{"formula": "Cu (copper)", "sg": "Fm3̄m, No. 225", "case": "under [211] uniaxial tensile stress", "xc": "RPBE", "true stress σ at a tensile strain of 1% [GPa]": 1.23, "true stress σ at a tensile strain of 2.5% [GPa]": 3.03, "true stress σ at a tensile strain of 5% [GPa]": 5.70, "true stress σ at a tensile strain of 7.5% [GPa]": 7.83}